We ran HSE06 on the Ti(Hf)–H(i) pair in o-HfO2 (Pca2_1) (charge 0, spin 1/2, about C1 symmetry, nucleus: Hf with 7 O at 2.04 to 2.23 Å, 3.32 Å from the atom with the most spin) (remark: the electron may be partly the host's own) and found that its Voronoi atomic spin population ρ is 0.002 electrons and its d-orbital spin population in the atom's PAW sphere is 0.001 electrons.
We ran PBEsol ΔSCF on r²SCAN+rVV10 geometries on an N atom (in C4H12NSi; bonded to 2 C and Si, and to Al of the surface) of reacted SiMe3(NMe2) (split into C4H12NSi (on Al and O) and CH3 (on Al)) on clean surface of Al2O3 in the amorphous phase (adsorption density 0.90 nm⁻²) (remark: not checked against measurements; one small patch, and a learned potential made the glass; other products may be lower) and found that its N 1s core-electron binding energy (CEBE) relative to that of N with 2 C and one Si as bonded neighbours in the free Me3SiNMe2 molecule is 1.38 eV.
We ran binary-encounter-Bethe (BEB) theory on G0W0 levels//ωB97X-D3(BJ) on gaseous SiCl3(NH3) (name: amminetrichlorosilicon) (remark: not checked against measurements) and found that its electron energy at the ionization cross section maximum is 66 eV.
When a Nb(Sc) center in ScAl (Pm-3m) (Δμi ≤ 0 and vacancy E_f ≥ 0 as the only bounds on the rich limits, no limits from other compounds) is calculated with optB86b-vdW on r²SCAN geometries (remark: not checked against measurements), the solution energy of Nb under Sc-rich conditions, relative to bulk Nb is 1.15 eV and the solution energy of Nb under Al-rich conditions, relative to bulk Nb is 0.20 eV.
When the reactant complex of the gas-phase ligand exchange HfF4 + In(CH3)3 → Hf(CH3)F3 + In(CH3)2F (singlet) is calculated with ωB97X-D3(BJ), the S_rel (298 K, 1 bar, separated reactants as zero) is -177.6 J/(mol K), the length of the additional Hf-C bond between the two reactants is 2.76 Å, the MBO(Hf–C) for the additional bond between reactants 1 and 2 is 0.24 and the Hirshfeld fragment charge (first reactant) is -0.28 e.
When a Zn atom (with a share of the trapped electrons; neighbours O at 1.90, 2.05 and 2.19 Å; nearest metal Zn at 2.41 Å; 4.21 Å from the defect) at interstitial H (charge -1; as a hydroxyl; nearest metals Zn at 2.6 Å, Zn at 2.6 Å, Zn at 2.6 Å, Ga at 2.6 Å and Zn at 2.8 Å) in amorphous In-Ga-Zn-O (In:Ga:Zn = 1:3:6) is calculated with HSE06 ΔSCF on r²SCAN geometries (remark: not checked against measurements; a learned potential made the glass; it may ionize in a larger cell; metals trap two of the electrons, and in HSE06 such forms are almost never as stable as charge +1; includes a lasting rearrangement of the glass; without the cell's charged background, about 0.2 eV higher per unit of positive charge), the ΔEB(Zn 2p) with respect to the pristine-film Zn average is -0.38 eV.
We ran r²SCAN on r²SCAN+rVV10 geometries on a C atom (bonded to O and Cr, and to 3 Ru of the surface; one of 3 alike) of intact adsorbed Cr(CO)6 on clean Ru(0001) (adsorption density 0.99 nm⁻²) (remark: at best metastable, as a reacted form is lower) and found that its C Bader charge (ground state) is 0.35 e, its Bader charge of C with the core hole (hole charge included) is -0.32 e and its adsorbate's uptake of Bader electrons in response to core ionisation (overstates the charge transfer) is 1.08.
When an unsupported (111) nanosheet comprising 6 cationic layers of orthorhombic Pca21-ZrO2 (polar axis c, 1 OH⁻ on the positive face and 1 H⁺ on the negative face, with 2 Y for Zr and 1 O vacancy per 46 Å² cell, dopants in the middle layers) is calculated with r²SCAN+rVV10 (remark: not checked against measurements), the ECN_av(Y) is 7.65, the average Y bond length is 2.335 Å, the mean Y Bader charge is 2.26 e, the shortest Y–Y distance is 3.66 Å, the separation of the closest Y–V_O pair is 3.46 Å and the average change in bond vectors far from the dopants is 0.15 Å.
We ran HSE06 on an Au(Hf) center in ordered Hf0.5Zr0.5O2 (Pc) (polar orthorhombic phase, Hf and Zr in alternate (001) planes, charge 0, spin 1/2, about C1 symmetry, nucleus: Zr with 7 O at 2.02 to 2.26 Å, 2.13 Å from the atom with the most spin) (remark: hardly checked against measurements for such a metal; the isotropic part is numerically unsure by about 3 MHz; the isotropic part lacks core polarization) and found that its A(⁹¹Zr) principal value (smallest in magnitude) is 6.74 MHz, its ⁹¹Zr principal hyperfine coupling constant of intermediate magnitude is 7.12 MHz and its largest-magnitude principal value of the ⁹¹Zr hyperfine tensor is 7.59 MHz.
When a C atom (in a molecule with no bond to the surface; bonded to N and 3 C) of intact adsorbed tBuNH2 on a-SiO2 (4.1 OH/nm²) (adsorption density 0.69 nm⁻²) is calculated with HSE06 ΔSCF on r²SCAN+rVV10 geometries (remark: its lab check passed, but had no case like this; one small patch, and a learned potential made the glass; the surface is metastable, as it has a lower form; at best metastable, as a reacted form is lower), the C 1s BE (vs. E_vac of the adsorbate-free surface, one-point calibration to experiment) is 291.52 eV.
When interstitial H near the interface of Al2SiO5 on GaN(0001) (2.8 Å into the amorphous Al2SiO5 from interface 2, the N face, (000-1), of GaN against Al2SiO5, bonded to 1 O at charge +1, bonded to 1 Al at charge -1) is calculated with HISS (remark: one site in one model; its depth differs with its charge; the same calculation in HSE06 missed its lab check), the effective correlation energy U_eff at charge state 0 is -3.99 eV.
We ran PBE0-D3(BJ)/SMD//B3LYP-D4 on the reaction of H3PO4 with the hafnium silicate model compound Hf(OH)3-OSi(OH)3 to break the Hf–O bond under aqueous conditions (microsolvated by 3 extra waters, 1 mol/L etchant, metal binds the entering ligand first) (remark: this method missed its lab check; the metal has fewer neighbors than in many solids, so may react far more easily than its film; the metal may hold too few waters; ωB97M-V's barriers on metals are below measured ones; forms with a further bridge, which can be much lower, were left out) and found that its largest free energy barrier at 25 °C measured from the reactants or any preceding on- or off-pathway minimum is 52.1 kJ/mol and its log10(k_Eyring/s⁻¹) per bond at 25 °C with 1 mol/L etchant is 3.7.
When the water-phase oxidation of Si-Si in the silicon model cluster Si(SiH3)2F-SiH3 by peroxyacetic acid with HF (nonconcerted oxidation, 3 additional explicit H₂O, 1 M preformed etchant complex) is calculated with PBE0-D3(BJ)/SMD//B3LYP-D4 (remark: this method missed its lab check; in ωB97M-V/SMD it lies below a neighboring minimum, so is no barrier from that side), the ΔG_TS1 referenced to the separate reactants (Si–O bond making and H transfer, T = 25 °C) is 40.9 kJ/mol.
We ran r²SCAN on an O atom (bonded to 3 Ga; to 3 Ga and 1 Zn without the defect; 3.37 Å from the defect) at interstitial H (charge -1; as a hydroxyl; nearest metals Zn at 2.2 Å, Zn at 2.3 Å, Ga at 2.4 Å, Ga at 2.5 Å and Zn at 2.6 Å) in amorphous Ga-Zn oxide (Ga:Zn = 1:1) (remark: not checked against measurements; a learned potential made the glass; metals trap two of the electrons; includes a lasting rearrangement of the glass; without the cell's charged background, about 0.2 eV higher per unit of positive charge; with the core hole its sign may differ) and found that its O 1s binding energy shift in the initial-state approximation, relative to the O mean in the pristine film is -0.16 eV and its O 1s binding energy shift without final-state effects, relative to the same atom in the absence of the defect is -0.01 eV.
We ran harmonic transition-state theory on r²SCAN+rVV10//rev-vdW-DF2 on the reaction SiCl2CH3* → CH3* + SiCl2* on Co/Si-terminated CoSi2(110) (remark: the same calculation in rev-vdW-DF2 missed its lab check on barriers) and found that its log10(k1/s⁻¹), forward step, T = 200 °C is 2.2, its log10(k1/s⁻¹), forward step, T = 300 °C is 4.0, its log10(k1/s⁻¹), forward step, T = 400 °C is 5.2 and its lg(k_rev/s⁻¹) at 300 °C, site-normalised, unit coverages is 6.6.
We ran r²SCAN+rVV10 on the band of the bend of CH bonded to two C and Ru (mixed with the C-C stretch of CH bonded to two C and Ru; the 4th highest in wavenumber of 6 such; 2 modes per cell) at the reacting site after the step RuCp2 → Ru(C5H5)* + C5H5* on clean Cu(111) (in-plane cell area of 0.9 nm²) (remark: not checked against measurements; the product may have lower forms) and found that its per-cell infrared absorption intensity for light polarized normal to the surface is 0.9 km/mol.
We ran r²SCAN on an extra Ir atom in amorphous LaAlO3 (charge 0, mean over cells' lowest sites) (remark: not checked against measurements; a learned potential made the glass) and found that its heat of solution relative to bulk Ir is 3.46 eV and its E_sol (ref. free Ir atom) is -3.64 eV.
We ran HSE06 on r²SCAN geometries on the O atom (of those within 4 Å) whose 1s level changes most at an O vacancy holding two H (charge 0) in amorphous indium-zinc oxide (5:1 In:Zn) (remark: such values missed their lab check; a learned potential made the glass; some sites aren't minima in HSE06; some sites include a lasting rearrangement of the glass) and found that its average magnitude of C_Q = e²qQ/h for ¹⁷O across 8 sites is 3.24 MHz, its smallest magnitude of C_Q = e²qQ/h for ¹⁷O among 8 sites is 2.06 MHz, its ¹⁷O NMR quadrupolar coupling magnitude abs(C_Q), highest of 8 sites is 4.57 MHz, its 1σ dispersion in the magnitude of C_Q (e²qQ/h) for ¹⁷O over 8 sites is 1.05 MHz, its mean absolute nuclear quadrupole coupling constant C_Q of oxygen-17 across the 3 sites bonded to 3 indium and 1 zinc neighbours is 4.02 MHz and its average absolute quadrupolar coupling constant C_Q of O-17, 4 sites bonded to 4 In is 2.32 MHz.
We ran RPBE on r²SCAN geometries on a Hf(Ti) center in TiB2 (P6/mmm) (Δμi ≤ 0 and vacancy E_f ≥ 0 as the only bounds on the rich limits, no limits from other compounds) (remark: not checked against measurements; may not be converged with the cell's size) and found that its solution energy of Hf under Ti-rich conditions, relative to bulk Hf is 0.50 eV and its solution energy of Hf under B-rich conditions, relative to bulk Hf is -2.61 eV.
We ran PBE0-D3(BJ)//ωB97X-D3(BJ) on an intermediate complex in the ligand exchange ZrF4 + BCl3 → ZrClF3 + BCl2F in the gas phase (total spin 0, having both the existing and the new bonds) (remark: not checked against measurements) and found that its enthalpy at 298 K with respect to the infinitely separated reactants is -43.0 kJ/mol.
When Bi_Mo in a-Mo2C (mean value over the sites sampled) is calculated with RPBE on r²SCAN geometries (remark: not checked against measurements; a learned potential made the glass; some hops end in hardly any well; some hops differ from the host atom's; only 2 sites gave a value; sites were chosen for an easy hop of the host's atom), the vacancy-mechanism activation energy referenced to Mo self-diffusion, ΔEm − Eb with Eb positive for attraction is -1.45 eV.
When an O vacancy near the interface of monoclinic ZrO2(001) on amorphous SiO2 (3.5 Å into the monoclinic ZrO2 from interface 2, at a site bonded to 3 Zr, Fermi level at the VBM of monoclinic ZrO2, against O2 molecules) is calculated with HSE06 (remark: one site in one model; not checked against measurements), the ΔHf (q = 0) is 6.25 eV.
We ran DD-r²SCAN on the N(O)–P(Si) pair in HfSiO4 (I4_1/amd) (lowest-energy configuration for each charge state) (remark: not checked against measurements) and found that its charge-state -2 relaxation volume, Fermi level pinned to the valence band edge is 8.0 Å^3, its relaxation volume ΔV_rel of the -2 charge state, Fermi energy at the conduction band edge is 0.2 Å^3, its rate of change of the formation energy with equibiaxial tensile strain in (001), charge -2, Fermi level at the top of the valence band is -47 meV/%, its strain derivative of the defect formation energy for uniaxial stress along [100] (tensile strain positive), charge state -2, EF at the VBM, minimum over defect orientations is -26 meV/% and its max. dE_f/dε over orientations (uniaxial stress ∥ [100], tensile ε > 0, q = -2, EF = E_VBM) is -19 meV/%.
We ran r²SCAN on a Ga dangling bond (backed by three N) with added SH near the interface of Al2O3 on Al0.25Ga0.75N(0001) (0.8 Å into the Al0.25Ga0.75N from its (0001) gallium-face interface with Al2O3 (interface 1)) (remark: one site in one model; the site was built around H, so may be tight; a lower structure may be missing; the passivant also bonds to other atoms; a nearby site is lower; a lower state of another sort isn't counted; its depth differs with its charge; not checked against measurements) and found that its SH dissociation energy to the free SH radical, Fermi level at the valence-band edge of Al0.25Ga0.75N is 0.41 eV.
When an O atom (bonded to 2 Ga and 2 Zn; 2.45 Å from the defect) at an O vacancy (charge +2; the missing O was bonded to 4 Ga; nearest metals Ga at 2.0 Å, Ga at 2.1 Å, Ga at 2.3 Å, Ga at 2.4 Å and Ga at 3.6 Å) in amorphous Ga-Zn oxide (Ga:Zn = 5:1) is calculated with r²SCAN (remark: not checked against measurements; a learned potential made the glass; without the cell's charged background, about 0.2 eV higher per unit of positive charge; with the core hole its sign may differ), the O 1s binding energy shift in the initial-state approximation, relative to the O mean in the pristine film is 0.60 eV and the O 1s binding energy shift without final-state effects, relative to the same atom in the absence of the defect is 0.51 eV.
When Nb_Ag at the (111) intrinsic stacking fault in Ag (Fm-3m) is calculated with RPBE on r²SCAN geometries (remark: not checked against measurements), the E_seg at the site nearest the fault plane, negative for binding is 0.041 eV and the minimum segregation energy among sites near the fault, negative if attractive is 0.004 eV.
We ran r²SCAN on r²SCAN+rVV10 geometries on a surface O atom (bonded to H and La, and to Al of the adsorbate; 0.2 Å above the adsorbate-free surface's top heavy atom) beside the adsorbed product of the step O-H* + O-AlMe2* → (O)2AlMe* + CH4 (earlier: AlMe3 monomer binds at O-H and loses Me as CH4) on hydroxylated h-La2O3(0001) with 10.0 OH nm⁻² (adsorption density 0.83 nm⁻²) (remark: one of several forms of this termination; the surface is metastable, as it has a lower form; the product may have lower forms; a little less sure, as it converged slowly) and found that its Bader charge of O with the core hole (hole charge included) is -0.87 e.
We ran HSE06 on r²SCAN+rVV10 geometries on ZnO with dual cation substitution by Li (16.7%) and Y (16.7%) in the layered-hexagonal (h-BN-type) phase, layers held planar (fully relaxed, single Zn32Li8Y8O48 SQS) (remark: not checked against measurements) and found that its valence band edge relative to the wurtzite VBM, with levels aligned at the anions is 0.25 eV and its LUMO level relative to the wurtzite phase's LUMO, aligned at the anions is 0.02 eV.
We ran r²SCAN+rVV10 on the reaction Si-H* + V(NMe2)4 → Si-V(NMe2)3* + HNMe2 (ligand exchange on a hydrogen-ended surface) on Si(100)-(2×1), with one H on each dimer atom (1.18 nm² cell) and found that its difference in zero-point energy between the transition state and the adsorbed state is -0.04 eV, its ZPE contribution to the saddle-point energy relative to the separated reactants is -0.04 eV, its ΔZPE_ads before reaction is 0.00 eV and its change in zero-point energy from the separated reactants to the separated products is 0.10 eV.
We ran r²SCAN+rVV10 on the reaction OH(surface) + 1/2 Br2(g) → Br(surface) + 1/2 O2(g) + 1/2 H2(g) on GaN(0001), with OH on three in four of the top Ga atoms and H2O on the rest, after replacing 8.6 OH per nm² by Br (1.05 nm² cell) (remark: not checked against measurements; a rebuilt layer, which a real surface needn't reach; the polar slab has an unscreened field; the starting surface has a lower form) and found that its cumulative average reaction energy up to this coverage, starting from zero is 1.62 eV.
When B on Ge's site next to a vacancy of Ge in zinc-blende SiGe (F-43m) (an ordered alloy, net spin 0 μB at charge -1 and 1 μB at charge -2, in a metastable form at charge -1) is calculated with r²SCAN (remark: the same atoms are lower as another defect; the spin is unsure; the pair isn't bound at some charges), the total mass-weighted distortion ΔQ (-1/-2) is 1.54 amu^½ Å and the ΔR_max between charge states -1 and -2 is 0.24 Å.
When an O atom (bonded to 3 In and 1 Ga; 3.32 Å from the defect) at an O vacancy holding one H (charge -1; as H on metal; the missing O was bonded to 1 In, 1 Ga and 1 Zn; nearest metals Ga at 1.5 Å, In at 1.9 Å, Zn at 2.4 Å, Ga at 3.4 Å and Ga at 3.6 Å) in amorphous In-Ga-Zn-O (In:Ga:Zn = 2:1:1) is calculated with LAK on r²SCAN geometries (remark: such values missed their lab check; a learned potential made the glass; it may ionize in a larger cell; metals trap two of the electrons, and in HSE06 such forms are almost never as stable as charge +1), the electric quadrupole coupling constant C_Q of the O-17 nucleus is -2.13 MHz.